LAK on r2SCAN geometries predicts that an O atom (bonded to 2 In and 2 Zn; 3.72 Å from the defect) at an O vacancy holding one H (charge -1; as H on metal; the missing O was bonded to 2 Ga and 2 Zn; nearest metals Zn at 2.0 Å, Ga at 2.0 Å, Zn at 2.0 Å, Ga at 2.4 Å and Zn at 3.3 Å) in amorphous InGaZnO4 (remark: such values missed their lab check; a learned potential made the glass; metals trap two of the electrons, and in HSE06 such forms are almost never as stable as charge +1) has an oxygen-17 quadrupolar coupling C_Q of -1.78 MHz.